Task: estimate the HSE06 result for RbCuI2Br6 [P-1].
Answer: calculated smallest direct band-gap energy Eg,dir 0.88 eV, calculated band gap including spin-orbit coupling 0.68 eV and calculated lowest direct energy gap with spin–orbit effects 0.75 eV

Q: What does HSE06 give for Cs3CrSe2S2 [Fmm2]?
A: The calculated smallest direct band-gap energy Eg,dir is 1.33 eV.

Task: estimate the HSE06 result for the cesium cadmium bromide CsCd3Br7 [C2/m].
Answer: calculated smallest direct band-gap energy Eg,dir 3.03 eV and calculated band gap including spin-orbit coupling 2.99 eV

Task: estimate the HSE06 result for ZnMn2(PO4)2 [C2/c].
Answer: calculated smallest direct band-gap energy Eg,dir 4.27 eV

Task: estimate the HSE06 result for SmOF [Pnma] (remark: 4f levels left out).
Answer: calculated smallest direct band-gap energy Eg,dir 6.82 eV

Q: What does HSE06 give for SrGd2Al2O7 [I4/mmm]?
A: The calculated smallest direct band-gap energy Eg,dir is 5.24 eV.

Q: What does r²SCAN+rVV10 give for the potassium strontium indium telluride KSrInTe3 [Cmcm]?
A: The calculated smallest direct band-gap energy Eg,dir is 1.10 eV and the calculated band gap including spin-orbit coupling is 0.99 eV.

Task: estimate the HSE06 result for Ga2HfBr4Cl2 [C2/m].
Answer: calculated smallest direct band-gap energy Eg,dir 3.73 eV, calculated band gap including spin-orbit coupling 3.51 eV and calculated lowest direct energy gap with spin–orbit effects 3.70 eV

Q: What does HSE06 give for the lithium barium cerium selenide Li2Ba2CeSe5 [C2/m]?
A: The calculated smallest direct band-gap energy Eg,dir is 1.94 eV, the calculated band gap including spin-orbit coupling is 1.61 eV and the calculated lowest direct energy gap with spin–orbit effects is 1.77 eV.

Q: What does HSE06 give for NpHICl [R3m]?
A: The calculated smallest direct band-gap energy Eg,dir is 3.46 eV.

Task: estimate the HSE06 result for C7H11ClN2O2S [P-1].
Answer: calculated smallest direct band-gap energy Eg,dir 4.34 eV and calculated band gap including spin-orbit coupling 4.31 eV

Q: What does GW (G₀W₀@r²SCAN) give for AgOF [P-1]?
A: The calculated smallest direct band-gap energy Eg,dir is 2.41 eV, the quasiparticle renormalization factor Z at the VBM is 0.68 and the renormalisation factor Z at the conduction-band minimum is 0.67.